Crystal	Case	Method	Remark	Impurity segregation energy with respect to the substitutional position in bulk Mo (negative = attractive) [eV]
Ga at the Σ3 (111)[1-10] symmetric tilt grain boundary in bcc Mo	most stable interstitial site, one solute atom per 0.69 nm²	r2SCAN	this method missed its lab check	-0.02